r²SCAN gives an O atom (bonded to 2 In, 1 Ga and 1 Zn at 1.90 to 2.28 Å) in a-InGaZnO₄ (cooling rate 270 K/ps) (defect-free quenched configuration #8) (remark: such values missed their lab check; a learned potential made the glass) a quadrupole coupling C_Q of ¹⁷O of 1.23 MHz and a field-gradient asymmetry η of 0.80.